{"compound": "BaGeO3", "space_group": "Amm2", "method": "MACE-MPA-0 (machine-learned potential)", "enthalpy of formation [eV/atom]": -2.23}
{"compound": "HfSi3C4", "space_group": "P3m1", "method": "GGA-PBE", "remark": "doubtful: it includes the strain energy of another functional's geometry", "enthalpy of formation [eV/atom]": -0.14}
{"compound": "CaLuB6C6", "space_group": "R3m", "method": "PBE+D3", "remark": "doubtful: it includes the strain energy of another functional's geometry", "enthalpy of formation [eV/atom]": -0.07}
{"compound": "ordered FeSn0.5Ge0.5", "space_group": "P-6m2", "method": "GGA-PBE", "remark": "doubtful: it includes the strain energy of another functional's geometry", "enthalpy of formation [eV/atom]": -0.01}
{"compound": "LaScAl2O6", "space_group": "I-42m", "method": "r²SCAN", "remark": "doubtful: it includes the strain energy of another functional's geometry", "enthalpy of formation [eV/atom]": -3.54}
{"compound": "CoPt3Si8", "space_group": "Cmmm", "method": "MACE-MPA-0 (machine-learned potential)", "enthalpy of formation [eV/atom]": -0.43}
{"compound": "ordered Cd0.5Zn0.5Te", "space_group": "R3m", "method": "MACE-MPA-0 (machine-learned potential)", "enthalpy of formation [eV/atom]": -0.48}
{"compound": "Sn3Ge4Si3", "space_group": "Cm", "method": "optB88-vdW", "remark": "doubtful: it includes the strain energy of another functional's geometry", "enthalpy of formation [eV/atom]": 0.10}